Calculated properties

crystal & symmetry & system & functional & result \\
\hline
TiTa2AlC2 & P63/mmc & - & r²SCAN & E_f -0.8 eV/atom \\
TaNbC2 & R-3m & - & GGA-PBEsol & atomic volume 11 Å³/atom \\
CaAcZn2 & Fm-3m & - & r²SCAN & shear elastic modulus 24 GPa; E 60 GPa \\
Sc2TaOs3 & Cmmm, No. 65 & (100)-oriented surface & r²SCAN & surface formation energy 2.7 J/m2 \\
Zr4RuPd & P4/mcc, No. 124 & - & r²SCAN & B_0 117 GPa \\
ordered CdSe0.8S0.2 & P3m1, No. 156 & - & HSE & calculated minimum direct band gap 1.55 eV \\
ordered MgSe0.2S0.8 & I4/mmm, No. 139 & - & strained cells' stresses (r2SCAN+rVV10) & longitudinal elastic modulus (AMSET input) 153 GPa \\
CsNbN2 & Fd-3m, No. 227 & - & G0W0 with spin-orbit coupling & calculated bandgap 2.7 eV \\
YFeAl & P-62m, No. 189 & - & r²SCAN & atomic volume 19 Å³/atom \\
KMnBr3 & Pnma, No. 62 & - & r2SCAN+U+rVV10 & total magnetic moment per atom 0.0 μB/atom \\
Mg2In2Se4S & P-3m1, No. 164 & - & r2SCAN+rVV10 & phonon mean-free-path at a normalised accumulated thermal conductivity of 0.5 at 300 K (Peierls–Boltzmann equation, r²SCAN) 25.9 nm; directionally averaged lattice thermal conductivity κ_l at 300 K for a monoisotopic composition (Peierls–Boltzmann equation, r2SCAN) 2.76 W/(m·K); 4-phonon to total scattering rate ratio for heat-carrying modes (phonon BTE, r2SCAN, 300 K) 18.1 %; lattice thermal conductivity along the most conductive direction at 300 K (dispersion-corrected r2SCAN) 3.7 W/(m·K) \\
TaPt & Pmma & - & r²SCAN & E_f -0.7 eV/atom \\
Nb3Te4 & P63/m & - & r²SCAN & E_f -0.6 eV/atom \\
CdSnSbP & Cc & (10-1) surface & r²SCAN & surface formation energy 0.5 J/m2 \\
Sr4Ga3Ge & Pmm2 & - & isotropic Eliashberg theory in r2SCAN & isotropic Eliashberg T_c 0.8 K \\
AgZn2InS4 & I-42m, No. 121 & - & r²SCAN & B_0 69 GPa \\